{"compound": "C12H12AgN3O5", "space_group": "P-1", "method": "r2SCAN+rVV10", "electrons per atom (filled shells, Ag 4d)": 9.9, "band centre from the valence band top (filled shells, Ag 4d) [eV]": -1.53, "electrons per atom (filled shells, C 2p)": 2.7, "band centre from the valence band top (filled shells, C 2p) [eV]": -5.73, "electrons per atom (filled shells, O 2p)": 4.5, "band centre from the valence band top (filled shells, O 2p) [eV]": -4.35}
{"compound": "Zr3P", "space_group": "Pnma", "method": "r²SCAN", "electrons per atom (filled shells, Zr 4d)": 3.1, "band centre from the Fermi level (filled shells, Zr 4d) [eV]": -1.66, "electrons per atom (filled shells, P 3p)": 3.7, "band centre from the Fermi level (filled shells, P 3p) [eV]": -4.11}
{"compound": "Zr3Zn5", "space_group": "Cmmm", "method": "r²SCAN", "electrons per atom (filled shells, Zr 4d)": 3.7, "band centre from the Fermi level (filled shells, Zr 4d) [eV]": -1.90, "electrons per atom (filled shells, Zn 3d)": 9.9, "band centre from the Fermi level (filled shells, Zn 3d) [eV]": -7.43}
{"compound": "FeF2·2H2O", "space_group": "C2/m", "method": "r2SCAN+U+rVV10", "electrons per atom (filled shells, Fe 3d)": 6.2, "band centre from the valence band top (filled shells, Fe 3d) [eV]": -3.25, "electrons per atom (filled shells, O 2p)": 5.1, "band centre from the valence band top (filled shells, O 2p) [eV]": -5.79, "electrons per atom (filled shells, H 1s)": 0.3, "band centre from the valence band top (filled shells, H 1s) [eV]": -8.91}
{"compound": "Eu5Pb3", "space_group": "I4/mcm", "method": "r²SCAN", "electrons per atom (filled shells, Eu 5d)": 1.4, "band centre from the Fermi level (filled shells, Eu 5d) [eV]": -1.73, "electrons per atom (filled shells, Eu 4f)": 6.8, "band centre from the Fermi level (filled shells, Eu 4f) [eV]": -0.30, "electrons per atom (filled shells, Pb 6s)": 1.4, "band centre from the Fermi level (filled shells, Pb 6s) [eV]": -8.07}
{"compound": "TaTe2Br6", "space_group": "P-1", "method": "r2SCAN+rVV10", "electrons per atom (filled shells, Ta 5d)": 3.4, "electrons per atom (filled shells, Te 5s)": 1.9, "band centre from the valence band top (filled shells, Te 5s) [eV]": -10.71, "electrons per atom (filled shells, Te 5p)": 3.7, "band centre from the valence band top (filled shells, Te 5p) [eV]": -2.47, "electrons per atom (filled shells, Br 4p)": 5.3}
{"compound": "MgGaTiO4", "space_group": "P4122", "method": "r2SCAN+U", "electrons per atom (filled shells, Ga 4s)": 0.5, "band centre from the valence band top (filled shells, Ga 4s) [eV]": -8.15, "electrons per atom (filled shells, Ga 4p)": 0.8, "band centre from the valence band top (filled shells, Ga 4p) [eV]": -6.20, "electrons per atom (filled shells, Ti 3d)": 2.1, "band centre from the valence band top (filled shells, Ti 3d) [eV]": -3.44}
{"compound": "K2Ca2SbP", "space_group": "P4mm", "method": "r2SCAN+rVV10", "electrons per atom (filled shells, K 3p)": 6.0, "band centre from the valence band top (filled shells, K 3p) [eV]": -14.34, "electrons per atom (filled shells, Sb 5s)": 1.8, "band centre from the valence band top (filled shells, Sb 5s) [eV]": -7.48, "electrons per atom (filled shells, Sb 5p)": 4.9, "band centre from the valence band top (filled shells, Sb 5p) [eV]": -0.52}
{"compound": "Zr2InC MAX phase", "method": "r²SCAN", "electrons per atom (filled shells, C 2p)": 3.3, "band centre from the Fermi level (filled shells, C 2p) [eV]": -3.18}
{"compound": "Rh2Pt", "space_group": "Pnma", "method": "r²SCAN", "electrons per atom (filled shells, Rh 4d)": 8.2, "band centre from the Fermi level (filled shells, Rh 4d) [eV]": -2.98, "electrons per atom (filled shells, Pt 5d)": 8.8, "band centre from the Fermi level (filled shells, Pt 5d) [eV]": -3.99}
{"compound": "MnRh4Ga3", "space_group": "R-3m", "method": "r²SCAN", "electrons per atom (filled shells, Ga 4p)": 2.1, "band centre from the Fermi level (filled shells, Ga 4p) [eV]": -4.34}
{"compound": "Na3Li2PuO6", "space_group": "C2/m", "method": "r2SCAN+U", "electrons per atom (filled shells, Pu 6d)": 1.7, "band centre from the valence band top (filled shells, Pu 6d) [eV]": -3.18, "electrons per atom (filled shells, Pu 5f)": 4.7, "band centre from the valence band top (filled shells, Pu 5f) [eV]": -1.71, "electrons per atom (filled shells, O 2p)": 4.8, "band centre from the valence band top (filled shells, O 2p) [eV]": -1.77}
{"compound": "CsAg3Cl6", "space_group": "P1", "method": "r2SCAN+rVV10", "electrons per atom (filled shells, Cs 5p)": 6.0, "band centre from the Fermi level (filled shells, Cs 5p) [eV]": -6.70, "electrons per atom (filled shells, Ag 4d)": 9.7, "band centre from the Fermi level (filled shells, Ag 4d) [eV]": -2.90, "electrons per atom (filled shells, Cl 3p)": 5.5, "band centre from the Fermi level (filled shells, Cl 3p) [eV]": -2.52}
{"compound": "Na4CuAuP2", "space_group": "C2/m", "method": "r²SCAN", "electrons per atom (filled shells, Cu 3d)": 9.8, "band centre from the valence band top (filled shells, Cu 3d) [eV]": -2.49, "electrons per atom (filled shells, Au 5d)": 9.7, "band centre from the valence band top (filled shells, Au 5d) [eV]": -4.57, "electrons per atom (filled shells, P 3p)": 4.5, "band centre from the valence band top (filled shells, P 3p) [eV]": -2.09}
{"compound": "CeTh2N4", "space_group": "Pbam", "method": "r²SCAN", "electrons per atom (filled shells, Th 5f)": 0.6, "band centre from the valence band top (filled shells, Th 5f) [eV]": -1.57, "electrons per atom (filled shells, N 2p)": 3.9, "band centre from the valence band top (filled shells, N 2p) [eV]": -1.81}
{"compound": "Ca(ClO2)2", "space_group": "Ccce", "method": "r2SCAN+rVV10", "electrons per atom (filled shells, Cl 3p)": 3.5, "band centre from the valence band top (filled shells, Cl 3p) [eV]": -5.65, "electrons per atom (filled shells, O 2p)": 4.7, "band centre from the valence band top (filled shells, O 2p) [eV]": -3.81}
{"compound": "BaIr3Si2", "space_group": "P6/mmm", "method": "r²SCAN", "electrons per atom (filled shells, Ba 5p)": 6.0, "band centre from the Fermi level (filled shells, Ba 5p) [eV]": -12.82, "electrons per atom (filled shells, Ir 5d)": 8.2, "band centre from the Fermi level (filled shells, Ir 5d) [eV]": -2.96, "electrons per atom (filled shells, Si 3p)": 2.8, "band centre from the Fermi level (filled shells, Si 3p) [eV]": -4.54}
{"compound": "YZnAsO", "space_group": "P4/nmm", "method": "r²SCAN", "electrons per atom (filled shells, As 4p)": 4.5, "band centre from the valence band top (filled shells, As 4p) [eV]": -2.74, "electrons per atom (filled shells, O 2p)": 4.9, "band centre from the valence band top (filled shells, O 2p) [eV]": -4.36}
{"compound": "Sr2CoN2", "space_group": "I4/mmm", "method": "r²SCAN", "electrons per atom (filled shells, Co 3d)": 7.2, "band centre from the valence band top (filled shells, Co 3d) [eV]": -2.94, "electrons per atom (filled shells, N 2p)": 4.6, "band centre from the valence band top (filled shells, N 2p) [eV]": -1.72}
{"compound": "Ni9InSb2", "space_group": "P4/mmm", "method": "r²SCAN", "electrons per atom (filled shells, Sb 5s)": 1.6, "band centre from the Fermi level (filled shells, Sb 5s) [eV]": -11.03, "electrons per atom (filled shells, Sb 5p)": 3.5, "band centre from the Fermi level (filled shells, Sb 5p) [eV]": -5.51}
{"compound": "Sr2LaNbN4", "space_group": "Pmn21", "method": "r²SCAN", "electrons per atom (filled shells, La 5d)": 1.7, "band centre from the valence band top (filled shells, La 5d) [eV]": -2.04, "electrons per atom (filled shells, La 4f)": 0.2, "band centre from the valence band top (filled shells, La 4f) [eV]": -1.31, "electrons per atom (filled shells, Nb 4d)": 3.3, "band centre from the valence band top (filled shells, Nb 4d) [eV]": -2.50}
{"compound": "YMgZn", "space_group": "Pnma", "method": "r²SCAN", "electrons per atom (filled shells, Y 4d)": 2.8, "band centre from the Fermi level (filled shells, Y 4d) [eV]": -1.50, "electrons per atom (filled shells, Zn 3d)": 9.9, "band centre from the Fermi level (filled shells, Zn 3d) [eV]": -7.22}
{"compound": "GdO(NO3)", "space_group": "Aem2", "method": "r2SCAN+rVV10", "electrons per atom (filled shells, Gd 5d)": 1.2, "band centre from the valence band top (filled shells, Gd 5d) [eV]": -2.58, "electrons per atom (filled shells, Gd 4f)": 7.1, "band centre from the valence band top (filled shells, Gd 4f) [eV]": -2.28, "electrons per atom (filled shells, N 2p)": 1.8, "band centre from the valence band top (filled shells, N 2p) [eV]": -8.12}
{"compound": "Sr6Bi2PI3", "space_group": "C2/m", "method": "r2SCAN+rVV10", "electrons per atom (filled shells, I 5p)": 5.7, "band centre from the valence band top (filled shells, I 5p) [eV]": -4.05}
{"compound": "CdCr2(P2O7)2", "space_group": "P-1", "method": "r2SCAN+U", "electrons per atom (filled shells, Cd 4d)": 10, "band centre from the valence band top (filled shells, Cd 4d) [eV]": -7.68, "electrons per atom (filled shells, Cr 3d)": 4.0, "band centre from the valence band top (filled shells, Cr 3d) [eV]": -2.45, "electrons per atom (filled shells, P 3p)": 1.1, "band centre from the valence band top (filled shells, P 3p) [eV]": -6.34}
{"compound": "FeBe12", "space_group": "I4/mmm", "method": "r²SCAN", "electrons per atom (filled shells, Fe 3d)": 6.7, "band centre from the Fermi level (filled shells, Fe 3d) [eV]": -2.49}
{"compound": "BaSr8Au4", "space_group": "C2/m", "method": "r²SCAN", "electrons per atom (filled shells, Ba 5p)": 6.0, "band centre from the Fermi level (filled shells, Ba 5p) [eV]": -15.03, "electrons per atom (filled shells, Au 5d)": 9.9, "band centre from the Fermi level (filled shells, Au 5d) [eV]": -4.92}
{"compound": "TlAgSbTe3", "space_group": "P21/m", "method": "r2SCAN+rVV10", "electrons per atom (filled shells, Tl 6s)": 1.9, "band centre from the Fermi level (filled shells, Tl 6s) [eV]": -4.86, "electrons per atom (filled shells, Tl 6p)": 1.2, "electrons per atom (filled shells, Ag 4d)": 9.8, "band centre from the Fermi level (filled shells, Ag 4d) [eV]": -4.14, "electrons per atom (filled shells, Sb 5s)": 1.8}
{"compound": "Li3Fe2RhO6", "space_group": "C2/m", "method": "r2SCAN+U", "electrons per atom (filled shells, Fe 3d)": 5.7, "band centre from the valence band top (filled shells, Fe 3d) [eV]": -6.28, "electrons per atom (filled shells, Rh 4d)": 7.3, "band centre from the valence band top (filled shells, Rh 4d) [eV]": -2.30, "electrons per atom (filled shells, O 2p)": 5.2, "band centre from the valence band top (filled shells, O 2p) [eV]": -3.63}
{"compound": "Ti2Fe3Al", "space_group": "P63/mmc", "method": "r²SCAN", "electrons per atom (filled shells, Ti 3d)": 2.9, "band centre from the Fermi level (filled shells, Ti 3d) [eV]": -1.71, "electrons per atom (filled shells, Fe 3d)": 6.8, "band centre from the Fermi level (filled shells, Fe 3d) [eV]": -2.35, "electrons per atom (filled shells, Al 3p)": 2.7, "band centre from the Fermi level (filled shells, Al 3p) [eV]": -3.07}
{"compound": "DyAgSn", "space_group": "P63mc", "method": "r²SCAN", "electrons per atom (filled shells, Dy 5d)": 2.2, "band centre from the Fermi level (filled shells, Dy 5d) [eV]": -2.60, "electrons per atom (filled shells, Ag 4d)": 9.7, "band centre from the Fermi level (filled shells, Ag 4d) [eV]": -5.61, "electrons per atom (filled shells, Sn 5s)": 1.4, "band centre from the Fermi level (filled shells, Sn 5s) [eV]": -8.01}
{"compound": "HoPdSn", "space_group": "Pnma", "method": "r²SCAN", "electrons per atom (filled shells, Sn 5p)": 3.0, "band centre from the Fermi level (filled shells, Sn 5p) [eV]": -2.69}